DFT results

| Formula | Functional | Remark | Result |
|---|---|---|---|
| Si<sub>0.4</sub>C<sub>0.1</sub>N<sub>0.5</sub> glass (3.084 g/cm3) | r2SCAN+rVV10 | a learned potential made the glass | Young's modulus 280 GPa; mean coordination 3.47; mean bond length 1.740 Å; formation energy -0.792 eV/atom; pressure -0.44 GPa |
| C<sub>49</sub>N<sub>16</sub>Si<sub>35</sub> glass (2.372 g/cm3) | r²SCAN | a learned potential made the glass | static dielectric constant 13.4 |
| HfO<sub>2</sub>-WO<sub>3</sub> glass (molar ratio 83:17) | r²SCAN | a learned potential made the glass | static dielectric constant 16.4 |
| S<sub>48</sub>As<sub>27</sub>Se<sub>17</sub>Si<sub>8</sub> glass | r2SCAN with HSE06's shift | a learned potential made the glass; this method failed a lab check: Tauc gap, between like materials | calculated Tauc gap 2.16 eV |